Calculated properties

When In$_{2}$GaGeS$_{3}$ (P$\bar{3}$m1, No. 164) is calculated with r2SCAN with independent particles and HSE06's gap, at long wavelengths, the zero-frequency birefringence at the independent-particle level is 0.139 and the independent-particle refractive index in the long-wavelength limit is 2.75.
When Sr$_{3}$Cu$_{2}$O$_{6}$ (Cmmm, No. 65) is calculated with r2SCAN with independent particles and HSE06's gap, at long wavelengths, the zero-frequency birefringence at the independent-particle level is 0.670 and the independent-particle refractive index in the long-wavelength limit is 2.27.
We ran r2SCAN+rVV10 with independent particles and HSE06's gap, at long wavelengths on CdZnTe2 (I-42d) and found that its zero-frequency birefringence at the independent-particle level is 0.019 and its independent-particle refractive index in the long-wavelength limit is 2.71.
We ran r2SCAN+U with independent particles and r2SCAN+U's gap, at long wavelengths on CaTi$_{2}$O$_{4}$ (Cmcm, No. 63) and found that its zero-frequency birefringence at the independent-particle level is 0.011 and its independent-particle refractive index in the long-wavelength limit is 2.25.
We ran r2SCAN with independent particles and HSE06's gap, at long wavelengths on Sr$_{2}$LaNbN$_{4}$ (P$\bar{4}$2$_{1}$c, No. 114) and found that its zero-frequency birefringence at the independent-particle level is 0.210 and its independent-particle refractive index in the long-wavelength limit is 2.54.
When CsAl$_{3}$Te$_{5}$ (P2$_{1}$/c, No. 14) is calculated with an independent-particle absorption spectrum (r2SCAN+rVV10, shifted to HSE06's gap), the zero-frequency birefringence at the independent-particle level is 0.078, the variation of the optical absorption onset with polarisation is 0.06 eV, the independent-particle refractive index in the long-wavelength limit is 2.42, the independent-particle electronic dielectric constant is 5.83 and the calculated energy of the absorption threshold above the fundamental gap is 0.32 eV.
When MgP$_{3}$Te (P2$_{1}$, No. 4) is calculated with r2SCAN+rVV10 with independent particles and HSE06's gap, at long wavelengths, the zero-frequency birefringence at the independent-particle level is 0.438 and the independent-particle refractive index in the long-wavelength limit is 2.80.
When CdZnAs4 (F222) is calculated with r2SCAN with independent particles and HSE06's gap, at long wavelengths, the zero-frequency birefringence at the independent-particle level is 0.097 and the independent-particle refractive index in the long-wavelength limit is 3.60.
We ran r2SCAN+rVV10 with independent particles and HSE06's gap, at long wavelengths on Li$_{2}$Ca$_{5}$Si$_{4}$S$_{8}$ (P$\bar{3}$m1, No. 164) and found that its zero-frequency birefringence at the independent-particle level is 0.034 and its independent-particle refractive index in the long-wavelength limit is 2.39.
We ran r2SCAN+U+rVV10 with independent particles and r2SCAN+U+rVV10's gap, at long wavelengths on LuCuO$_{3}$ (P$\bar{1}$, No. 2) and found that its zero-frequency birefringence at the independent-particle level is 0.986 and its independent-particle refractive index in the long-wavelength limit is 3.22.
When V$_{2}$WO$_{6}$ (P$\bar{3}$1m, No. 162) is calculated with r2SCAN+U with independent particles and r2SCAN+U's gap, at long wavelengths, the zero-frequency birefringence at the independent-particle level is 0.214 and the independent-particle refractive index in the long-wavelength limit is 3.03.
When Tl$_{4}$CdNb$_{2}$O$_{8}$ (P$\bar{1}$, No. 2) is calculated with r2SCAN with independent particles and HSE06's gap, at long wavelengths, the zero-frequency birefringence at the independent-particle level is 0.020 and the independent-particle refractive index in the long-wavelength limit is 2.09.
We ran r2SCAN+rVV10 with independent particles and HSE06's gap, at long wavelengths on Zn2SnS2Cl4 (P-4m2) and found that its zero-frequency birefringence at the independent-particle level is 0.015 and its independent-particle refractive index in the long-wavelength limit is 1.99.
We ran r2SCAN+rVV10 with independent particles and HSE06's gap, at long wavelengths on BaNb$_{2}$O$_{4}$ (Pmmn, No. 59) and found that its zero-frequency birefringence at the independent-particle level is 0.657 and its independent-particle refractive index in the long-wavelength limit is 2.77.
We ran r2SCAN+rVV10 with independent particles and HSE06's gap, at long wavelengths on CaNb$_{2}$O$_{4}$ (Pbcm, No. 57) and found that its zero-frequency birefringence at the independent-particle level is 0.839 and its independent-particle refractive index in the long-wavelength limit is 2.74.
We ran r2SCAN+U with independent particles and r2SCAN+U's gap, at long wavelengths on SrLaMoTcO$_{6}$ (Pc, No. 7) and found that its zero-frequency birefringence at the independent-particle level is 0.022 and its independent-particle refractive index in the long-wavelength limit is 2.51.
When Mg3Te2I2 (P-3m1) is calculated with r2SCAN+rVV10 with independent particles and HSE06's gap, at long wavelengths, the zero-frequency birefringence at the independent-particle level is 0.035 and the independent-particle refractive index in the long-wavelength limit is 2.43.
We ran r2SCAN with independent particles and HSE06's gap, at long wavelengths on KUS$_{3}$ (P6$_{3}$/mmc, No. 194) and found that its zero-frequency birefringence at the independent-particle level is 0.254 and its independent-particle refractive index in the long-wavelength limit is 2.46.
We ran r2SCAN+U with independent particles and r2SCAN+U's gap, at long wavelengths on FeGaRh$_{2}$O$_{6}$ (Pc, No. 7) and found that its zero-frequency birefringence at the independent-particle level is 0.175 and its independent-particle refractive index in the long-wavelength limit is 3.03.
We ran r2SCAN with independent particles and HSE06's gap, at long wavelengths on Cu$_{6}$Ge$_{2}$HI$_{6}$Br (P3m1, No. 156) and found that its zero-frequency birefringence at the independent-particle level is 0.082 and its independent-particle refractive index in the long-wavelength limit is 2.51.
We ran an independent-particle absorption spectrum (r2SCAN+rVV10, shifted to HSE06's gap) on Tl4BaS7 (Pmn21) and found that its zero-frequency birefringence at the independent-particle level is 0.443, its variation of the optical absorption onset with polarisation is 0.47 eV, its independent-particle refractive index in the long-wavelength limit is 2.77, its independent-particle electronic dielectric constant is 7.67, its theoretical maximum solar cell efficiency for a film 50 nm thick is 15.0 % and its calculated energy of the absorption threshold above the fundamental gap is 0.14 eV.
We ran r2SCAN+rVV10 with independent particles and HSE06's gap, at long wavelengths on Mg$_{3}$P$_{16}$Te$_{3}$ (Pmn2$_{1}$, No. 31) and found that its zero-frequency birefringence at the independent-particle level is 0.556 and its independent-particle refractive index in the long-wavelength limit is 2.90.
We ran r2SCAN+D4 with independent particles and HSE06's gap, at long wavelengths on GeS (R$\bar{3}$m, No. 166) and found that its zero-frequency birefringence at the independent-particle level is 0.673 and its independent-particle refractive index in the long-wavelength limit is 3.70. Measurements on GeS (Pnma) find a refractive index of 3.48 (at 589 nm).
We ran an independent-particle absorption spectrum (r2SCAN+rVV10, shifted to HSE06's gap) on Ga$_{8}$Sn$_{3}$Te$_{17}$ (P4, No. 75) and found that its zero-frequency birefringence at the independent-particle level is 0.252, its variation of the optical absorption onset with polarisation is 0.46 eV, its independent-particle refractive index in the long-wavelength limit is 3.56, its independent-particle electronic dielectric constant is 12.66, its theoretical maximum solar cell efficiency for a film 50 nm thick is 13.9 % and its calculated energy of the absorption threshold above the fundamental gap is 0.28 eV.